## hydroxylated wurtzite ZnO(10-10), with 3.0 terminal OH, 3.0 bridging OH and 3.0 H$_2$O per nm² of surface, N atom (in C6H18N3Zr; bonded to 2 C and Zr; one of 3 alike) of the adsorbed product of the step O-H* + Zr(NMe2)4 → O-Zr(NMe2)3* + HNMe2, at a coverage of 0.75/nm²
r2SCAN+rVV10 results
remark: the product may have lower forms
shortest N–C bond: 1.44 Å
longest N–C bond length: 1.45 Å
interatomic distance between bonded N and Zr atoms: 2.08 Å
vertical distance above the highest heavy atom of the adsorbate-free surface: 2.7 Å

## hydroxylated α-Al$_2$O$_3$(0001) slab carrying 15.3 bridging OH groups per square nanometer of surface, N atom (in a molecule with no bond to the surface; bonded to 2 C) of intact adsorbed 1,2,4-triazole, at a coverage of 0.73/nm²
r2SCAN+rVV10 results
shortest N–C bond: 1.33 Å
longest N–C bond length: 1.35 Å
vertical distance above the highest heavy atom of the adsorbate-free surface: 4.6 Å